{"compound": "amorphous phase of InGaZnO4 (3 K/ps quench)", "system": "O atom (bonded to 3 In; 3.21 Å from the defect) at interstitial H (charge -1; as H on metal; nearest metals Zn at 1.7 Å, Zn at 1.9 Å, In at 2.2 Å, Ga at 2.7 Å and Ga at 3.1 Å)", "method": "HSE06 on r²SCAN geometries", "remark": "such values missed their lab check; a learned potential made the glass; usually not the lowest form at this charge; includes a lasting rearrangement of the glass", "nuclear quadrupole coupling constant C_Q of ¹⁷O [MHz]": 4.65}